Simulation summary

| Crystal | Symmetry | Case | Functional | Remark | Energy of substitution [eV] |
|---|---|---|---|---|---|
| HfZrTiN3 | P3m1, no. 156 | P_N (next to 3 Ti and 3 Zr), 1 in 12 | DFT-PBEsol | - | 3.16 |
| tetragonal lead titanium oxide | P4mm, no. 99 | In_Pb, 1 in 6 | DFT (r2SCAN) | doubtful: it includes the strain energy of another functional's geometry | 0.92 |
| TiWAl6 | C2/m | Ga substituting for Al (next to 8 Al, 2 Ti and 2 W), 1 in 18 | AM05 | doubtful: it includes the strain energy of another functional's geometry | -0.01 |
| Sn3PtSe8 | P2/m, no. 10 | Ga_Sn (site 3 of 3), 1 in 6 | PET-OMat-S (machine-learned potential) | doubtful: it includes the strain energy of another functional's geometry | 0.37 |
| Mo4S3Se4Te | Pm, no. 6 | P_Se (site 4 of 4), 1 in 8 | PBE+rVV10L | doubtful: it includes the strain energy of another functional's geometry | 1.18 |
| InGaAl2Sb4 | Amm2, no. 38 | Sn_Ga, 1 in 4 | PBE+D3 | doubtful: it includes the strain energy of another functional's geometry | 0.68 |
| nickel disilicide | Fm-3m, no. 225 | In_Si, 1 in 16 | DFT-PBE | - | 1.07 |
| Bi3SbSeTe5 | P1 | Pb substituting for Bi (next to 1 Se and 5 Te), 1 in 9 | DFT (LDA) | doubtful: it includes the strain energy of another functional's geometry | -0.01 |
| Li2InGa2As | P3m1, no. 156 | Si_Ga (next to 1 As, 3 In and 3 Li), 1 in 12 | DFT-PBE | doubtful: it includes the strain energy of another functional's geometry | 0.45 |
| magnesium titanium trioxide | C2/m, no. 12 | P_O (3-fold site), 1 in 18 | RPBE | doubtful: it includes the strain energy of another functional's geometry | 6.82 |
| SnSSe | P3m1, no. 156 | Cl_Se, under -1.2% of biaxial strain in the (0001) plane, 1 in 9 | DFT (r2SCAN) | doubtful: it includes the strain energy of another functional's geometry | -0.74 |
| Li2FeCoO4 | R-3m, no. 166 | Mg_Li, 1 in 8 | DFT-PBEsol | doubtful | -0.26 |
| ordered Ge1.5Si1.5N4 | Pm, no. 6 | O_N (site 7 of 8), 1 in 16 | MACE-MPA-0+D3(BJ) (machine-learned potential) | - | -1.77 |
| GeSiN2O | Cm, no. 8 | F_O (next to 2 Ge), 1 in 6 | DFT-PBE | - | 1.59 |
| Hf2ZrTi2N5 | C2/m, no. 12 | Nb_Ti, 1 in 6 | DFT-PBEsol | - | 1.23 |
| MgMnS3 | R-3 | V substituting for Mn, 1 in 6 | MACE-MPA-0 (machine-learned potential) | - | -0.70 |